Relaxed structures from a DFT study of a neutral P atom on Si's site in clean Si(001)-2×1, with its top layer of Ge

They can include metastable forms and reference structures, such as a clean host or a free molecule. Learned potentials proposed many of the starting structures, and made any amorphous part.

A slab (Ge16H32PSi207, net moment 1 μB), relaxed in r2SCAN+rVV10 with the first 64 atoms held:
256
Lattice="15.3748 0 0 0 15.3748 0 0 0 32.5" pbc="T T F"
H 1.133 1.922 6
H 2.711 1.922 6
H 4.977 1.922 6
H 6.554 1.922 6
H 8.82 1.922 6
H 10.398 1.922 6
H 12.664 1.922 6
H 14.242 1.922 6
H 1.133 5.766 6
H 2.711 5.766 6
H 4.977 5.766 6
H 6.554 5.766 6
H 8.82 5.766 6
H 10.398 5.766 6
H 12.664 5.766 6
H 14.242 5.766 6
H 1.133 9.609 6
H 2.711 9.609 6
H 4.977 9.609 6
H 6.554 9.609 6
H 8.82 9.609 6
H 10.398 9.609 6
H 12.664 9.609 6
H 14.242 9.609 6
H 1.133 13.453 6
H 2.711 13.453 6
H 4.977 13.453 6
H 6.554 13.453 6
H 8.82 13.453 6
H 10.398 13.453 6
H 12.664 13.453 6
H 14.242 13.453 6
Si 0 1.922 6.968
Si 3.844 1.922 6.968
Si 7.687 1.922 6.968
Si 11.531 1.922 6.968
Si 0 5.766 6.968
Si 3.844 5.766 6.968
Si 7.687 5.766 6.968
Si 11.531 5.766 6.968
Si 0 9.609 6.968
Si 3.844 9.609 6.968
Si 7.687 9.609 6.968
Si 11.531 9.609 6.968
Si 0 13.453 6.968
Si 3.844 13.453 6.968
Si 7.687 13.453 6.968
Si 11.531 13.453 6.968
Si 0 0 8.327
Si 3.844 0 8.327
Si 7.687 0 8.327
Si 11.531 0 8.327
Si 0 3.844 8.327
Si 3.844 3.844 8.327
Si 7.687 3.844 8.327
Si 11.531 3.844 8.327
Si 0 7.687 8.327
Si 3.844 7.687 8.327
Si 7.687 7.687 8.327
Si 11.531 7.687 8.327
Si 0 11.531 8.327
Si 3.844 11.531 8.327
Si 7.687 11.531 8.327
Si 11.531 11.531 8.327
Si 1.922 0 9.682
Si 5.766 0 9.687
Si 9.61 0 9.681
Si 13.453 0 9.687
Si 1.922 3.844 9.681
Si 5.765 3.844 9.687
Si 9.609 3.844 9.682
Si 13.453 3.844 9.687
Si 1.922 7.688 9.682
Si 5.766 7.687 9.687
Si 9.61 7.688 9.681
Si 13.453 7.687 9.687
Si 1.921 11.531 9.681
Si 5.765 11.531 9.687
Si 9.609 11.531 9.682
Si 13.453 11.531 9.687
Si 1.921 1.922 11.037
Si 5.765 1.922 11.048
Si 9.61 1.922 11.037
Si 13.453 1.922 11.047
Si 1.921 5.766 11.037
Si 5.765 5.766 11.048
Si 9.61 5.766 11.037
Si 13.453 5.766 11.048
Si 1.922 9.61 11.038
Si 5.765 9.609 11.048
Si 9.61 9.609 11.037
Si 13.453 9.609 11.047
Si 1.92 13.453 11.038
Si 5.765 13.453 11.048
Si 9.61 13.453 11.038
Si 13.454 13.453 11.048
Si 0.006 1.922 12.401
Si 3.837 1.921 12.401
Si 7.694 1.921 12.401
Si 11.526 1.922 12.401
Si 0.006 5.766 12.402
Si 3.837 5.766 12.401
Si 7.694 5.766 12.401
Si 11.526 5.766 12.401
Si 0.006 9.609 12.402
Si 3.837 9.61 12.402
Si 7.694 9.609 12.401
Si 11.526 9.61 12.401
Si 0.006 13.452 12.404
Si 3.836 13.453 12.4
Si 7.694 13.453 12.401
Si 11.527 13.453 12.401
Si 0.007 0.001 13.762
Si 3.83 -0.001 13.76
Si 7.694 -0.001 13.76
Si 11.52 0 13.76
Si 0.012 3.844 13.76
Si 3.836 3.844 13.759
Si 7.701 3.843 13.758
Si 11.526 3.844 13.76
Si 0.006 7.688 13.761
Si 3.83 7.688 13.76
Si 7.694 7.688 13.76
Si 11.519 7.688 13.76
Si 0.011 11.529 13.762
Si 3.836 11.532 13.761
Si 7.701 11.531 13.76
Si 11.527 11.531 13.761
Si 1.918 0 15.141
Si 13.45 0 15.102
Si 1.925 3.843 15.139
Si 5.769 3.843 15.096
Si 9.614 3.843 15.137
Si 13.457 3.844 15.101
Si 1.917 7.688 15.14
Si 5.761 7.689 15.098
Si 9.606 7.689 15.138
Si 13.448 7.688 15.101
Si 1.924 11.53 15.14
Si 5.769 11.534 15.098
Si 9.615 11.532 15.138
Si 13.456 11.529 15.105
Si 5.761 15.373 15.098
Si 9.607 15.373 15.138
Si 5.764 1.921 16.446
Si 5.764 5.765 16.445
Si 5.763 9.613 16.448
Si 1.923 1.923 16.509
Si 9.613 1.92 16.503
Si 13.456 1.923 16.453
Si 1.919 5.765 16.506
Si 9.61 5.765 16.503
Si 13.452 5.766 16.451
Si 1.92 9.609 16.509
Si 9.61 9.611 16.505
Si 13.45 9.606 16.458
Si 1.919 13.452 16.507
Si 5.768 13.453 16.452
Si 9.611 13.452 16.507
Si 13.453 13.453 16.453
Si 3.876 1.924 17.839
Si 7.659 1.916 17.827
Si 11.562 1.92 17.838
Si 15.349 1.921 17.841
Si 3.873 5.768 17.833
Si 7.658 5.765 17.83
Si 11.558 5.767 17.838
Si 15.344 5.764 17.84
Si 3.873 9.613 17.839
Si 7.657 9.62 17.83
Si 11.556 9.607 17.845
Si 15.345 9.608 17.843
Si 15.344 13.45 17.841
Si 3.87 13.453 17.834
Si 7.662 13.45 17.84
Si 11.561 13.451 17.84
Si 3.908 -0.001 19.192
Si 7.666 0.001 19.194
Si 11.6 -0.001 19.199
Si 7.628 3.837 19.182
Si 11.562 3.844 19.194
Si 15.313 3.843 19.201
Si 3.874 3.852 19.197
Si 3.906 7.687 19.193
Si 7.658 7.694 19.177
Si 11.59 7.682 19.206
Si 15.346 7.684 19.201
Si 3.868 11.536 19.198
Si 7.628 11.532 19.205
Si 11.554 11.531 19.202
Si 15.303 11.529 19.203
Si 15.347 15.372 19.2
Si 1.946 0 20.46
Si 9.637 -0.001 20.463
Si 9.585 3.832 20.455
Si 1.905 3.85 20.466
Si 1.946 7.689 20.464
Si 9.612 7.703 20.459
Si 1.895 11.533 20.463
Si 9.59 11.522 20.477
Si 5.757 3.837 20.637
Si 13.429 3.838 20.646
Si 5.795 7.712 20.631
Si 13.475 7.687 20.649
Si 5.74 11.537 20.645
Si 5.79 15.37 20.634
Si 13.421 11.522 20.653
Si 13.477 15.369 20.652
Si 1.924 1.923 21.798
Si 9.616 1.92 21.809
Si 1.95 5.771 21.811
Si 9.593 5.765 21.768
Si 1.912 9.611 21.803
Si 9.578 9.604 21.824
Si 1.92 13.455 21.806
Si 9.611 13.454 21.803
Si 5.759 1.914 22.023
Si 13.453 1.918 22.044
Si 5.798 5.778 22.004
Si 13.444 5.759 22.03
Si 5.762 9.621 22.039
Si 13.445 13.445 22.045
Si 5.767 13.458 22.038
Si 13.426 9.601 22.051
P 7.801 5.761 23.181
Si 3.767 1.792 23.298
Si 11.46 1.76 23.327
Si 0.085 2.045 23.302
Si 7.751 2.069 23.282
Si 0.083 5.637 23.302
Si 3.81 5.904 23.325
Si 11.42 5.88 23.285
Si 11.421 9.427 23.318
Si 3.76 9.485 23.296
Si 0.064 9.73 23.302
Si 7.755 9.697 23.296
Si 0.072 13.318 23.308
Si 7.768 13.343 23.303
Si 11.443 13.548 23.311
Si 3.767 13.585 23.304
Ge 8.627 0.03 24.128
Ge 2.927 3.849 24.109
Ge 10.583 3.82 24.08
Ge 0.937 7.686 24.119
Ge 2.904 11.534 24.113
Ge 10.567 11.491 24.105
Ge 0.938 15.367 24.116
Ge 8.407 7.686 24.46
Ge 8.159 3.956 24.813
Ge 3.319 0.003 24.916
Ge 0.546 3.843 24.91
Ge 10.946 7.627 24.938
Ge 3.324 7.703 24.923
Ge 0.525 11.523 24.913
Ge 8.195 11.519 24.887
Ge 11.006 15.344 24.927

A slab (Ge16H32PSi207, net moment 1 μB), relaxed in r2SCAN+rVV10 with the first 64 atoms held:
256
Lattice="15.3748 0 0 0 15.3748 0 0 0 32.5" pbc="T T F"
H 1.133 1.922 6
H 2.711 1.922 6
H 4.977 1.922 6
H 6.554 1.922 6
H 8.82 1.922 6
H 10.398 1.922 6
H 12.664 1.922 6
H 14.242 1.922 6
H 1.133 5.766 6
H 2.711 5.766 6
H 4.977 5.766 6
H 6.554 5.766 6
H 8.82 5.766 6
H 10.398 5.766 6
H 12.664 5.766 6
H 14.242 5.766 6
H 1.133 9.609 6
H 2.711 9.609 6
H 4.977 9.609 6
H 6.554 9.609 6
H 8.82 9.609 6
H 10.398 9.609 6
H 12.664 9.609 6
H 14.242 9.609 6
H 1.133 13.453 6
H 2.711 13.453 6
H 4.977 13.453 6
H 6.554 13.453 6
H 8.82 13.453 6
H 10.398 13.453 6
H 12.664 13.453 6
H 14.242 13.453 6
Si 0 1.922 6.968
Si 3.844 1.922 6.968
Si 7.687 1.922 6.968
Si 11.531 1.922 6.968
Si 0 5.766 6.968
Si 3.844 5.766 6.968
Si 7.687 5.766 6.968
Si 11.531 5.766 6.968
Si 0 9.609 6.968
Si 3.844 9.609 6.968
Si 7.687 9.609 6.968
Si 11.531 9.609 6.968
Si 0 13.453 6.968
Si 3.844 13.453 6.968
Si 7.687 13.453 6.968
Si 11.531 13.453 6.968
Si 0 0 8.327
Si 3.844 0 8.327
Si 7.687 0 8.327
Si 11.531 0 8.327
Si 0 3.844 8.327
Si 3.844 3.844 8.327
Si 7.687 3.844 8.327
Si 11.531 3.844 8.327
Si 0 7.687 8.327
Si 3.844 7.687 8.327
Si 7.687 7.687 8.327
Si 11.531 7.687 8.327
Si 0 11.531 8.327
Si 3.844 11.531 8.327
Si 7.687 11.531 8.327
Si 11.531 11.531 8.327
Si 1.921 0 9.681
Si 5.766 0 9.687
Si 9.61 0 9.681
Si 13.453 0 9.687
Si 1.921 3.843 9.682
Si 5.765 3.844 9.687
Si 9.609 3.844 9.682
Si 13.453 3.844 9.687
Si 1.922 7.687 9.681
Si 5.766 7.687 9.687
Si 9.61 7.687 9.682
Si 13.453 7.687 9.687
Si 1.921 11.531 9.681
Si 5.765 11.531 9.687
Si 9.609 11.531 9.682
Si 13.453 11.531 9.687
Si 1.921 1.921 11.038
Si 5.765 1.922 11.048
Si 9.61 1.922 11.038
Si 13.453 1.922 11.048
Si 1.921 5.765 11.037
Si 5.766 5.765 11.048
Si 9.61 5.765 11.038
Si 13.454 5.766 11.048
Si 1.921 9.609 11.037
Si 5.765 9.609 11.048
Si 9.61 9.609 11.037
Si 13.453 9.609 11.047
Si 1.92 13.453 11.037
Si 5.765 13.453 11.048
Si 9.61 13.453 11.038
Si 13.454 13.454 11.048
Si 0.005 1.921 12.403
Si 3.837 1.922 12.401
Si 7.694 1.921 12.401
Si 11.526 1.922 12.401
Si 0.006 5.765 12.403
Si 3.837 5.765 12.401
Si 7.694 5.765 12.401
Si 11.526 5.765 12.402
Si 0.005 9.609 12.402
Si 3.836 9.61 12.4
Si 7.694 9.609 12.4
Si 11.526 9.61 12.401
Si 0.006 13.453 12.403
Si 3.836 13.454 12.399
Si 7.694 13.453 12.401
Si 11.527 13.454 12.401
Si 0.006 0 13.764
Si 3.829 0 13.76
Si 7.695 0 13.761
Si 11.521 0 13.761
Si 0.012 3.843 13.762
Si 3.836 3.843 13.759
Si 7.702 3.843 13.759
Si 11.527 3.843 13.761
Si 0.006 7.687 13.762
Si 3.83 7.688 13.759
Si 7.694 7.687 13.759
Si 11.52 7.688 13.76
Si 0.01 11.531 13.762
Si 3.833 11.532 13.757
Si 7.701 11.531 13.759
Si 11.527 11.532 13.76
Si 1.919 0.003 15.142
Si 5.76 -0.001 15.098
Si 9.608 -0.002 15.139
Si 1.926 3.844 15.14
Si 5.77 3.842 15.096
Si 9.615 3.842 15.138
Si 13.458 3.842 15.103
Si 1.918 7.688 15.14
Si 5.761 7.688 15.097
Si 9.607 7.688 15.137
Si 13.449 7.687 15.102
Si 1.923 11.533 15.139
Si 5.766 11.534 15.092
Si 9.615 11.533 15.137
Si 13.456 11.53 15.105
Si 13.449 15.373 15.105
Si 5.767 1.921 16.448
Si 5.767 5.764 16.444
Si 5.761 9.614 16.441
Si 5.763 13.452 16.447
Si 1.926 1.925 16.512
Si 9.616 1.92 16.505
Si 13.457 1.92 16.456
Si 1.921 5.766 16.507
Si 9.614 5.765 16.503
Si 13.454 5.765 16.453
Si 1.919 9.611 16.507
Si 9.612 9.611 16.502
Si 13.451 9.606 16.456
Si 1.916 13.455 16.507
Si 9.611 13.452 16.507
Si 13.448 13.451 16.458
Si 3.88 1.928 17.843
Si 7.662 1.914 17.83
Si 11.564 1.914 17.842
Si 15.351 1.923 17.845
Si 3.876 5.768 17.833
Si 7.661 5.762 17.828
Si 11.561 5.762 17.84
Si 15.347 5.763 17.841
Si 3.872 9.618 17.834
Si 7.655 9.621 17.821
Si 11.557 9.604 17.843
Si 15.345 9.608 17.843
Si 3.869 13.46 17.833
Si 7.657 13.453 17.831
Si 11.555 13.451 17.849
Si 15.342 13.454 17.843
Si 3.91 0.003 19.197
Si 15.345 0 19.204
Si 7.637 3.836 19.184
Si 11.57 3.838 19.196
Si 15.317 3.845 19.206
Si 3.882 3.855 19.203
Si 3.903 7.693 19.187
Si 7.66 7.697 19.166
Si 11.592 7.682 19.204
Si 15.345 7.684 19.201
Si 3.863 11.542 19.193
Si 7.618 11.533 19.193
Si 11.548 11.522 19.207
Si 15.302 11.531 19.202
Si 7.665 15.369 19.192
Si 11.592 15.372 19.211
Si 1.947 0.004 20.463
Si 9.595 3.801 20.454
Si 1.911 3.85 20.469
Si 1.947 7.689 20.462
Si 9.61 7.679 20.453
Si 1.893 11.538 20.462
Si 9.572 11.522 20.472
Si 9.625 15.367 20.473
Si 5.795 0.005 20.638
Si 5.768 3.836 20.642
Si 5.798 7.713 20.615
Si 5.735 11.553 20.637
Si 13.477 0.003 20.658
Si 13.436 3.836 20.654
Si 13.475 7.679 20.653
Si 13.421 11.526 20.655
Si 1.932 1.926 21.804
Si 9.64 1.903 21.824
Si 9.655 5.734 21.751
Si 1.962 5.773 21.812
Si 1.913 9.613 21.795
Si 9.596 9.589 21.811
Si 9.605 13.442 21.81
Si 1.921 13.458 21.808
Si 5.787 1.918 22.038
Si 5.807 5.791 21.995
Si 13.449 5.758 22.043
Si 5.741 9.627 22.014
Si 13.446 9.599 22.045
Si 5.771 13.468 22.042
Si 13.45 13.45 22.043
Si 13.444 1.921 22.058
P 7.832 5.736 23.158
Si 3.783 1.799 23.294
Si 11.443 1.838 23.32
Si 0.086 2.053 23.301
Si 7.782 2.099 23.3
Si 0.095 5.631 23.304
Si 11.427 5.81 23.292
Si 3.824 5.907 23.323
Si 3.754 9.495 23.294
Si 11.438 9.479 23.309
Si 0.077 9.732 23.307
Si 7.717 9.798 23.297
Si 0.076 13.325 23.31
Si 7.772 13.374 23.313
Si 3.77 13.597 23.306
Si 11.452 13.585 23.31
Ge 8.665 7.765 24.041
Ge 0.941 0.002 24.116
Ge 8.66 0.056 24.126
Ge 2.943 3.851 24.114
Ge 0.949 7.682 24.114
Ge 2.905 11.549 24.113
Ge 10.59 11.537 24.112
Ge 10.739 3.835 24.422
Ge 3.323 0.014 24.916
Ge 11.029 0.015 24.903
Ge 0.561 3.843 24.915
Ge 8.218 3.966 24.86
Ge 11.003 7.632 24.877
Ge 3.334 7.708 24.919
Ge 0.528 11.529 24.916
Ge 8.21 11.565 24.919

A slab (Ge16H32PSi207, net moment 1 μB), relaxed in r2SCAN+rVV10 with the first 64 atoms held:
256
Lattice="15.3748 0 0 0 15.3748 0 0 0 32.5" pbc="T T F"
H 1.133 1.922 6
H 2.711 1.922 6
H 4.977 1.922 6
H 6.554 1.922 6
H 8.82 1.922 6
H 10.398 1.922 6
H 12.664 1.922 6
H 14.242 1.922 6
H 1.133 5.766 6
H 2.711 5.766 6
H 4.977 5.766 6
H 6.554 5.766 6
H 8.82 5.766 6
H 10.398 5.766 6
H 12.664 5.766 6
H 14.242 5.766 6
H 1.133 9.609 6
H 2.711 9.609 6
H 4.977 9.609 6
H 6.554 9.609 6
H 8.82 9.609 6
H 10.398 9.609 6
H 12.664 9.609 6
H 14.242 9.609 6
H 1.133 13.453 6
H 2.711 13.453 6
H 4.977 13.453 6
H 6.554 13.453 6
H 8.82 13.453 6
H 10.398 13.453 6
H 12.664 13.453 6
H 14.242 13.453 6
Si 0 1.922 6.968
Si 3.844 1.922 6.968
Si 7.687 1.922 6.968
Si 11.531 1.922 6.968
Si 0 5.766 6.968
Si 3.844 5.766 6.968
Si 7.687 5.766 6.968
Si 11.531 5.766 6.968
Si 0 9.609 6.968
Si 3.844 9.609 6.968
Si 7.687 9.609 6.968
Si 11.531 9.609 6.968
Si 0 13.453 6.968
Si 3.844 13.453 6.968
Si 7.687 13.453 6.968
Si 11.531 13.453 6.968
Si 0 0 8.327
Si 3.844 0 8.327
Si 7.687 0 8.327
Si 11.531 0 8.327
Si 0 3.844 8.327
Si 3.844 3.844 8.327
Si 7.687 3.844 8.327
Si 11.531 3.844 8.327
Si 0 7.687 8.327
Si 3.844 7.687 8.327
Si 7.687 7.687 8.327
Si 11.531 7.687 8.327
Si 0 11.531 8.327
Si 3.844 11.531 8.327
Si 7.687 11.531 8.327
Si 11.531 11.531 8.327
Si 1.922 0 9.681
Si 5.766 0 9.687
Si 9.61 0 9.681
Si 13.453 0 9.687
Si 1.922 3.844 9.681
Si 5.765 3.844 9.687
Si 9.609 3.844 9.681
Si 13.453 3.844 9.687
Si 1.922 7.688 9.681
Si 5.766 7.687 9.687
Si 9.61 7.688 9.681
Si 13.453 7.687 9.687
Si 1.921 11.531 9.681
Si 5.765 11.531 9.687
Si 9.609 11.531 9.682
Si 13.453 11.531 9.687
Si 1.921 1.922 11.037
Si 5.765 1.922 11.048
Si 9.61 1.922 11.037
Si 13.453 1.922 11.047
Si 1.921 5.766 11.037
Si 5.765 5.766 11.048
Si 9.609 5.766 11.037
Si 13.453 5.766 11.048
Si 1.922 9.61 11.037
Si 5.765 9.609 11.048
Si 9.61 9.609 11.037
Si 13.453 9.609 11.047
Si 1.92 13.453 11.038
Si 5.765 13.453 11.048
Si 9.61 13.453 11.038
Si 13.454 13.453 11.048
Si 0.006 1.921 12.401
Si 3.837 1.922 12.4
Si 7.694 1.921 12.401
Si 11.526 1.922 12.401
Si 0.006 5.766 12.402
Si 3.837 5.766 12.401
Si 7.694 5.766 12.401
Si 11.526 5.766 12.401
Si 0.005 9.609 12.401
Si 3.837 9.61 12.401
Si 7.694 9.609 12.401
Si 11.526 9.61 12.401
Si 0.005 13.453 12.404
Si 3.836 13.453 12.401
Si 7.694 13.453 12.401
Si 11.526 13.453 12.401
Si 0.006 0.001 13.762
Si 3.83 0 13.759
Si 7.694 -0.001 13.76
Si 11.52 0.001 13.76
Si 0.012 3.843 13.76
Si 3.836 3.843 13.759
Si 7.7 3.843 13.759
Si 11.526 3.844 13.76
Si 0.006 7.688 13.761
Si 3.83 7.688 13.76
Si 7.694 7.688 13.76
Si 11.519 7.688 13.759
Si 0.011 11.529 13.762
Si 3.836 11.532 13.761
Si 7.701 11.531 13.76
Si 11.526 11.531 13.761
Si 1.918 0 15.14
Si 13.449 0.002 15.102
Si 1.924 3.843 15.139
Si 5.769 3.843 15.096
Si 9.614 3.843 15.137
Si 13.458 3.843 15.1
Si 1.917 7.688 15.14
Si 5.761 7.689 15.099
Si 9.606 7.689 15.138
Si 13.448 7.688 15.1
Si 1.924 11.53 15.14
Si 5.769 11.532 15.098
Si 9.615 11.532 15.138
Si 13.456 11.529 15.104
Si 5.76 15.373 15.097
Si 9.608 15.373 15.138
Si 5.764 1.92 16.446
Si 5.765 5.765 16.445
Si 13.454 5.766 16.449
Si 5.765 9.612 16.45
Si 5.767 13.453 16.45
Si 1.922 1.922 16.509
Si 9.613 1.92 16.504
Si 13.452 1.924 16.456
Si 1.921 5.765 16.506
Si 9.609 5.765 16.503
Si 1.922 9.609 16.509
Si 9.61 9.61 16.505
Si 13.45 9.606 16.457
Si 1.92 13.452 16.506
Si 9.612 13.453 16.507
Si 13.453 13.454 16.452
Si 3.874 1.921 17.838
Si 7.659 1.916 17.828
Si 11.559 1.922 17.844
Si 15.347 1.922 17.842
Si 3.873 5.767 17.834
Si 7.657 5.766 17.831
Si 11.56 5.765 17.834
Si 15.345 5.766 17.839
Si 3.874 9.61 17.839
Si 7.659 9.617 17.834
Si 11.555 9.608 17.845
Si 15.346 9.61 17.841
Si 3.871 13.449 17.834
Si 7.661 13.45 17.836
Si 11.562 13.453 17.84
Si 15.345 13.454 17.84
Si 7.663 -0.001 19.192
Si 11.596 0 19.202
Si 15.344 0 19.202
Si 3.872 3.848 19.194
Si 7.625 3.837 19.181
Si 11.554 3.849 19.199
Si 15.313 3.846 19.2
Si 3.913 7.686 19.195
Si 7.66 7.69 19.183
Si 11.589 7.679 19.201
Si 15.353 7.686 19.2
Si 3.875 11.532 19.2
Si 7.627 11.533 19.201
Si 11.553 11.534 19.2
Si 15.309 11.533 19.199
Si 3.906 15.37 19.191
Si 1.945 0 20.46
Si 1.905 3.849 20.465
Si 9.577 3.84 20.462
Si 1.953 7.69 20.464
Si 9.621 7.698 20.464
Si 1.9 11.533 20.461
Si 9.588 11.525 20.473
Si 9.631 15.371 20.465
Si 5.752 3.832 20.635
Si 13.427 3.84 20.644
Si 5.797 7.708 20.639
Si 13.475 7.691 20.641
Si 5.745 11.525 20.65
Si 13.426 11.535 20.645
Si 5.788 15.363 20.633
Si 13.474 0 20.656
Si 1.922 1.924 21.799
Si 9.607 1.921 21.803
Si 1.954 5.77 21.809
Si 9.552 5.768 21.789
Si 1.929 9.613 21.804
Si 9.561 9.606 21.81
Si 1.921 13.455 21.804
Si 9.603 13.453 21.81
Si 5.756 1.906 22.016
Si 13.449 1.926 22.047
Si 5.807 5.766 22.007
Si 13.464 5.768 22.024
Si 13.462 9.609 22.033
Si 5.769 13.45 22.037
Si 13.444 13.45 22.049
Si 5.801 9.616 22.055
P 7.775 5.788 23.215
Si 3.768 1.785 23.296
Si 11.447 1.782 23.316
Si 0.082 2.05 23.304
Si 7.746 2.052 23.277
Si 0.094 5.64 23.306
Si 11.433 5.825 23.271
Si 3.816 5.896 23.318
Si 3.785 9.48 23.293
Si 7.791 9.576 23.33
Si 11.445 9.559 23.272
Si 0.084 9.737 23.306
Si 0.075 13.321 23.306
Si 7.761 13.317 23.317
Si 3.768 13.578 23.3
Si 11.44 13.58 23.315
Ge 8.615 0.011 24.126
Ge 2.932 3.844 24.109
Ge 10.547 3.816 24.123
Ge 0.953 7.69 24.119
Ge 2.915 11.524 24.112
Ge 10.527 11.557 24.139
Ge 0.939 15.371 24.114
Ge 10.58 7.691 24.502
Ge 8.108 3.957 24.807
Ge 8.018 7.622 24.826
Ge 0.55 3.844 24.913
Ge 3.34 7.697 24.917
Ge 0.534 11.53 24.917
Ge 8.158 11.468 24.885
Ge 3.319 15.371 24.913
Ge 10.998 15.372 24.922
